compound; symmetry; case; theory; result
Y2CuGe3; Fmmm; -; DFT-r2SCAN; net spin moment 0.00 Bohr magnetons per atom
InGeSe; R-3m; -; DD-RSH-CAM with spin-orbit coupling; calculated energy band gap 0.91 eV
Ti47WIn16; No. 8; -; DFT-r2SCAN; bulk modulus B_0 104 GPa
Ti2GeSi3; No. 20; dilute solid solution of rhenium; DFT-r2SCAN; "Re solution enthalpy -0.76 eV; Re dissolution enthalpy under solute-saturated conditions 0.31 eV; relaxation volume of the Re solute -5.6 Å³"